Simulation summary

Formula & Symmetry & Method & Result \\
\hline
EuMg3Ge3 & Cmcm & DFT (r2SCAN) & volume 22 Å³ per atom \\
Ca2ZnSbP & P2_1/m, No. 11 & r²SCAN+rVV10 & bulk modulus 41 GPa \\